First-principles data

With HSE06 hybrid DFT, we obtain for vanadium ferrite (Fe$_2$VO$_4$) in C2/m a calculated E$_g$ (direct) of 2.31 eV. With r2SCAN meta-GGA, we obtain for AsIrSr in P2$_1$3 a Re ε$_r$ at 633 nm wavelength of 9.3 and an imaginary part of the dielectric function at 633 nm of 14. With r²SCAN+rVV10, we obtain for NaPmSe$_2$ in R$\bar{3}$m an ab-plane hole mass of 1.3 m0 and a hole mass parallel to the c-axis of 0.82 m0. With r2SCAN meta-GGA, we obtain for CaFe2O4-type strontium yttrium oxide a conduction-band effective mass along b of 0.56 m0, a c-axis electron effective mass of 0.87 m0 and an a-axis electron effective mass of 1.3 m0.